Computed values

compound & space group & case & functional & remark & surface energy [J m-2] \\
\hline
tetragonal RbAl$_6$O$_2$N$_5$ & No. 115 & (0 0 1) slab & r2SCAN+rVV10 & - & 0.59 \\
tetragonal V$_7$Mn$_6$Fe$_2$ & No. 139 & (1 1 4) slab & r2SCAN meta-GGA & - & 2.49 \\
monoclinic LiAgVO$_3$(OH) & No. 4 & (1 1 -2) slab & r2SCAN+rVV10 & - & 0.57 \\
LiPtZn2 & Fm-3m & (221) surface & r2SCAN+rVV10 & - & 1.40 \\
monoclinic NaSn$_2$O$_3$(OH)$_3$ & No. 8 & (0 1 0) slab & r2SCAN+rVV10 & - & 1.76 \\
monoclinic Sm$_3$Ru$_2$Ge$_4$ & No. 12 & (0 0 1) slab & r2SCAN meta-GGA & - & 1.23 \\
orthorhombic MgGa$_2$SiN$_4$ & No. 31 & (1 1 0) slab & r2SCAN meta-GGA & - & 1.80 \\
Ni2In-type MnPtGa & - & (10-12) slab & r2SCAN meta-GGA & - & 1.33 \\
orthorhombic MnFe$_2$B & No. 62 & (3 0 1) slab & r2SCAN meta-GGA & - & 2.52 \\
hexagonal Mg$_2$CoNi$_3$ & No. 194 & (10-12) slab & r2SCAN meta-GGA & - & 1.75 \\
cubic VReFeSi & No. 216 & (1 1 1) slab, spin-unpolarized & r2SCAN meta-GGA & - & 3.32 \\
tetragonal Sn$_7$Te$_8$ & No. 123 & (2 1 1) slab & r2SCAN+rVV10 & - & 0.38 \\
Nb3GaSi5 & C2 & (001) surface & r2SCAN meta-GGA & - & 2.22 \\
LiFeO2 & P63mc & (10-12) surface & r2SCAN meta-GGA & - & 1.01 \\
rhombohedral Ca$_3$Ta$_4$O$_{12}$F$_2$ & No. 166 & (11-23) slab & r2SCAN meta-GGA & - & 1.32 \\
tetragonal NaBaSnTaO$_6$ & No. 129 & (1 0 0) slab & r2SCAN meta-GGA & - & 1.48 \\
tetragonal SrBiO$_2$Cl & No. 107 & (1 0 5) slab & r2SCAN+rVV10 & may be polar & 0.63 \\
orthorhombic Ti$_5$N$_6$ & No. 65 & (0 0 1) slab & r2SCAN meta-GGA & - & 0.49 \\
Ni17Ga6O26 & P1 & (-111) surface & r2SCAN+U & - & 1.50 \\
Rb2Cd2BrCl5 & Pmc21 & (120) surface & r2SCAN+rVV10 & - & 0.37 \\
Ni7Si & Fm-3m & (331) surface & DFT (PBEsol) & - & 2.56 \\
triclinic Na$_2$Mo$_3$Se$_4$ & No. 2 & (0 1 0) slab & r2SCAN meta-GGA & - & 0.43 \\
Ba2HfTiO6 & Fm-3m & (110) surface & r2SCAN meta-GGA & - & 1.32 \\
orthorhombic BaIrIn$_4$ & No. 51 & (0 1 2) slab & r2SCAN meta-GGA & - & 0.76 \\